Task: estimate the rev-vdW-DF2 result for BCl3 on an initially clean (100) surface of TiC (0.82 intact molecules per nm²).
Answer: shortest bond from adsorbate Cl to surface Ti 2.48 Å